Computed values

| Compound | Space group | System | Theory | Remark | Energy of substitution [eV] |
|---|---|---|---|---|---|
| intermetallic SrPtGa₃ | I4mm, No. 107 | Zn replacing Pt (Zn_{Pt}), 1/5 substitution | SG4 | doubtful: it includes the strain energy of another functional's geometry | 1.25 |
| copper bismuth indium selenide (Cu₂BiInSe₄) | I-42m, No. 121 | Cd replacing Bi (Cd_{Bi}), 1/4 substitution | HSE06 | - | -0.88 |